Computed values

When Ba2 Cu1 F7 (space group C2/c) is calculated with DFT (r2SCAN), the mean Bader basin volume (Ba) is 23.3 Å³, the mean Bader basin volume (Cu) is 9.6 Å³ and the mean Bader basin volume (F) is 14.5 Å³.